K2Nb3Tc3Te6 [P-6]
functional: r²SCAN+rVV10
formation energy per atom: -0.67 eV per atom

NaAlP2S6 [Fdd2]
functional: r²SCAN
formation energy per atom: -0.78 eV per atom

Dy2InGe2 [P4/mbm]
functional: GGA-PBE
formation energy per atom: -0.71 eV per atom

SrCdGa [P-6m2]
functional: r²SCAN
formation energy per atom: -0.43 eV per atom

NaLu2TaO4F4 [I-4]
functional: r²SCAN
formation energy per atom: -3.70 eV per atom

FrTaCl6 [R-3]
functional: HSEsol
formation energy per atom: -1.70 eV per atom

CrO(AsO4) [Cc]
functional: r²SCAN+U
formation energy per atom: -1.52 eV per atom

NiInCl3 [P6_3/mmc]
functional: r²SCAN+U+rVV10
formation energy per atom: -0.98 eV per atom

RbLaTiO4 [P4/nmm]
functional: HSE
formation energy per atom: -3.07 eV per atom

Cu3ZrF13 [Cm]
functional: r²SCAN
formation energy per atom: -2.28 eV per atom

ZnAl2C2 [R-3m]
functional: r²SCAN
formation energy per atom: -0.02 eV per atom

ZrBr2 [Pmn2_1]
functional: r²SCAN+rVV10
formation energy per atom: -1.50 eV per atom
observed: ZrBr2 (phase not stated): formation enthalpy -418 kJ/mol

LiFeTcO4 [Imma]
functional: HSE
formation energy per atom: -1.70 eV per atom

YFeCo4 [Cmmm]
functional: r²SCAN
formation energy per atom: -0.09 eV per atom

ZrCl3 [Pmmn]
functional: PBE0
formation energy per atom: -1.96 eV per atom
observed: ZrCl3 (phase not stated): formation enthalpy -171 kcal/mol, or -1.85 eV/atom (298 K)

MgZnFe4O8 [R3m]
functional: r²SCAN
formation energy per atom: -1.85 eV per atom